Computed values

crystal & symmetry & theory & density [g/cm³] & energy above competing phases [meV/atom] \\
\hline
Y$_2$CI$_2$ & R$\bar{3}$m & r²SCAN+D4 & 5.40 & -4 \\